First-principles data

formula; symmetry; case; theory; result
trigonal ZrHfO (11-20) surface; P3m1; 4.8 Å thick film; vdW-DF2; density of states N(E) averaged over approximately E_F ± 0.2 eV 0.777 states/eV per atom
rhombohedral Cu4Pt3; R3; Zn_Pt defect, 16.7% Zn-doped; WC; density of states N(E) averaged over approximately E_F ± 0.4 eV 0.448 states/eV per atom